First-principles data

- substitutional Bi at the Σ5(310)[001] symmetric tilt grain boundary in fcc Cu, 1 Bi per 0.20 nm² of GB, tension ⊥ GB, 0 K, fixed lateral cell, 40-site bicrystal, min. lateral size 3.6 Å, GB–GB distance 12 Å: DFT (r2SCAN) (remark: not checked against measurements) relative change in ideal tensile strength σ_max from the clean-boundary value -37.5 %
- B solute occupying an interstice in the Σ3 (111)/[1-10] symmetric tilt GB of bcc Mo, 1 B per 0.17 nm² of GB, tension ⊥ GB, 0 K, fixed lateral cell, 30-site bicrystal, min. lateral size 4.5 Å, GB–GB distance 14 Å: DFT (r2SCAN) (remark: not checked against measurements; too small to tell from the scatter between runs) relative change in ideal tensile strength σ_max from the clean-boundary value -8.4 %
- Ni substituting for W at the Σ7 (321)[-111] symmetric tilt grain boundary in bcc W, 1 Ni per 0.38 nm² of GB, tension ⊥ GB, 0 K, fixed lateral cell, 60-site bicrystal, min. lateral size 5.5 Å, GB–GB distance 13 Å: DFT (r2SCAN) (remark: not checked against measurements; too small to tell from the scatter between runs) relative change in ideal tensile strength σ_max from the clean-boundary value -1.2 %
- substitutional Bi at the Σ5(210)[001] symmetric tilt grain boundary in fcc Al, 1 Bi per 0.18 nm² of GB, tension ⊥ GB, 0 K, fixed lateral cell, 32-site bicrystal, min. lateral size 4.0 Å, GB–GB distance 15 Å: DFT (r2SCAN) (remark: not checked against measurements) relative change in ideal tensile strength σ_max from the clean-boundary value -59.9 %